DFT results

According to r²SCAN, the complex formed by zinc-site silver and interstitial hydrogen in sphalerite (ZnS) (charge 0, C3v symmetry, local vibrational mode: the 3rd highest of 4, mostly of atoms other than the defect's H, 2-fold degenerate, in a phonon gap) (remark: its lab check passed, but had no case like this) has a Δω_harm (H→D at the defect) of -8.0 cm^-1 and a H/D wavenumber ratio in the harmonic approximation on deuteration of the defect of 1.032.
According to r²SCAN, Be on Ga's site next to interstitial H in CuAu-I ordered InGaAs2 (P-4m2) (In and Ga in alternate (001) planes (the real alloy is mostly random), charge 0, Cs symmetry, local vibrational mode: the 4th highest of 6, a bend or wag of H across its bonds to As and Be) (remark: the cell may be too small) has a Δω_harm (H→D at the defect) of -133.9 cm^-1 and a H/D wavenumber ratio in the harmonic approximation on deuteration of the defect of 1.371.
At the r²SCAN level, the complex formed by silicon-site aluminum and silicon-site boron in β-SiC (3C polytype, charge -1, Cs symmetry, local vibrational mode: the 2nd highest of 2, mainly a stretch of C-B, in a phonon gap) (remark: its lab check passed, but had no case like this) shows a Δω_harm (¹¹B→¹⁰B at defect B) of 6.3 cm^-1 and a Δν_harm (¹²C→¹³C, one C at 1.74 Å from defect B) of -15.0 cm^-1.
At the r²SCAN level, the complex formed by a boron substitutional and a phosphorus substitutional in diamond-cubic Ge (Fd3̄m) (at the measured lattice, charge 0, C3v symmetry, local vibrational mode: the 2nd highest of 4, mainly a stretch of P-B) shows a Δω_harm (¹¹B→¹⁰B at defect B) of 21.3 cm^-1.